Calculated properties

wurtzite indium nitride was studied in HSE06 with spin-orbit coupling where it matters, at 300 K, where its density of states effective mass for electrons mde with the HSE06 hybrid functional equals 0.07 m_e.
GeOsS (space group Pmn21) was studied in HSE06 with spin-orbit coupling where it matters, at 300 K, where its density of states effective mass for electrons mde with the HSE06 hybrid functional equals 0.78 m_e.
Within HSE06 with spin-orbit coupling where it matters, at 300 K, Ba3AlSb3 (space group Cmce) is found to have a density of states effective mass for electrons mde with the HSE06 hybrid functional of 0.56 m_e.
Within HSE06 hybrid DFT, vacancy-ordered double perovskite Cs2TeCl6 (space group Fm-3m) is found to have a density of states effective mass for electrons mde with the HSE06 hybrid functional of 2.05 m_e, a Nv*K* (electrons, HSE06) of 3.8, an effective mass m* of electrons along the axis of smallest mass from the HSE06 hybrid functional of 0.84 m_e, a HSE06 electron effective mass along the heaviest direction of 0.84 m_e, a smallest HSE06 direct gap between the first and second conduction bands near the band edge of 0.64 eV and an assured HSE06 conduction-band complexity factor of 2.
Within HSE06 with spin-orbit coupling where it matters, at 300 K, half-Heusler TaIrGe is found to have a density of states effective mass for electrons mde with the HSE06 hybrid functional of 0.64 m_e.
Within HSE06 with spin-orbit coupling where it matters, at 300 K, orthorhombic mercury sulfide (space group Pnma, no. 62) is found to have a density of states effective mass for electrons mde with the HSE06 hybrid functional of 1.20 m_e.
hexagonal Mg₃Se₂S (space group P6₃/mmc, no. 194) was studied in HSE06 with spin-orbit coupling where it matters, at 300 K, where its density of states effective mass for electrons mde with the HSE06 hybrid functional equals 1.00 m_e.
trigonal Si₆As₈Se₃ (space group P3m1, no. 156) was studied in HSE06 with spin-orbit coupling where it matters, at 300 K, where its density of states effective mass for electrons mde with the HSE06 hybrid functional equals 0.41 m_e.